First-principles data

We ran LDA on r2SCAN+rVV10 geometries on an unsupported 6-cation-layer ZrO₂ (101) slab cleaved from the tetragonal P42/nmc phase (indexed on a 3.6 × 3.6 × 5.2 Å cell, bare, doped with 1 Hf for Zr per 45 Å² cell, dopants in the second cation layer) (remark: the same calculation in r2SCAN+rVV10 missed its lab check) and found that its segregation energy from the film's middle (negative if favorable) is -0.012 eV per Hf.

We ran DD-PBE0 on HSE06 geometries on Cd on the Si site in β-trisilicon tetranitride (charge 0, spin 1, about Cs symmetry, nucleus: Cd with 4 N at 2.03 to 2.13 Å, part of the defect, 2.1 Å from the atom with the most spin) and found that its net spin on the atom (in its Voronoi cell) is 0.034 electrons.